Calculated properties

CaBeSbH in No. 156 was studied in PBEsol on HSE06 bands + SOC, where its electron mobility at 300 K (mean over directions) equals 92.33 cm²/(V s), its electron mobility at 300 K (in the basal plane) equals 106.8 cm²/(V s), its electron mobility at 300 K (along c) equals 63.29 cm²/(V s), its hole mobility at 300 K (mean over directions) equals 227.9 cm²/(V s), its hole mobility at 300 K (in the basal plane) equals 296.4 cm²/(V s) and its hole mobility at 300 K (along c) equals 90.93 cm²/(V s). Ge3Si2C in No. 156 (+0.5% (10-10) biaxial strain) was studied in SevenNet-0 (machine-learned potential), where its energy relative to the unstrained cell equals 0.354 meV/atom and its mean in-plane stress, positive in tension equals 0.646 GPa.